Computed values

M08-HX predicts that Te substituting for W in tetragonal WO3 (P4/ncc) (1 in 8) has a theoretical largest spacing between adjacent energy levels near the Fermi level of 5.115 eV and a theoretical electronic gap between occupied and empty levels of 5.115 eV. In experiments on undoped WO3 (phase not stated), the band gap is 2.8 eV (indirect, approximate).
DFT-HSE06 predicts that Al$_{2}$SSe$_{2}$ (I4$_{1}$md) has a theoretical largest spacing between adjacent energy levels near the Fermi level of 3.619 eV and a theoretical electronic gap between occupied and empty levels of 3.619 eV.
DD-r2SCANH gives Sr2CuO2Cl (R-3m) a theoretical largest spacing between adjacent energy levels near the Fermi level of 5.467 eV and a theoretical electronic gap between occupied and empty levels of 5.467 eV.
DFT (LDA) gives neutral V$_{I}$ in KMnSbI$_{6}$ (P312) (simulation box of 27 atoms) a theoretical largest spacing between adjacent energy levels near the Fermi level of 0.697 eV and a theoretical electronic gap between occupied and empty levels of 0.383 eV.
r2SCAN+D3(BJ)-ATM predicts that a neutral Hg vacancy (next to 1 Se and 3 Te) in Hg2Zn5Se2Te5 (P1) (28-atom cell) has a theoretical largest spacing between adjacent energy levels near the Fermi level of 0.942 eV and a theoretical electronic gap between occupied and empty levels of 0.000 eV.
DFT-r2SCAN gives a neutral H interstitial in ZnAl4O7 (C2/c) (48-atom cell) a theoretical largest spacing between adjacent energy levels near the Fermi level of 4.512 eV and a theoretical electronic gap between occupied and empty levels of 0.000 eV.
r2SCAN+SOC gives a freestanding sheet of ordered GaTe$_{0.5}$S$_{0.5}$ a theoretical largest spacing between adjacent energy levels near the Fermi level of 1.572 eV and a theoretical electronic gap between occupied and empty levels of 1.572 eV.
PBE0-1/3 predicts that Li$_{Bi}$ in trirutile MgBi$_{2}$O$_{6}$ (1 in every 8 substituted) (remark: doubtful) has a theoretical largest spacing between adjacent energy levels near the Fermi level of 2.202 eV and a theoretical electronic gap between occupied and empty levels of 2.202 eV. When undoped MgBi2O6 (trirutile, P42/mnm) is measured, the band gap is 1.61 eV.